1. FePd₂Ni (No. 10), neutral Ni-on-Pd antisite (next to 2 Fe, 4 Ni and 6 Pd), 32-atom cell, from the pure elements: PBEsol defect formation energy 0.10 eV
2. Sc2InAlN4 (P4/mmm), neutral Sc vacancy, 32-atom cell, from the pure elements: r2SCAN defect formation energy 9.73 eV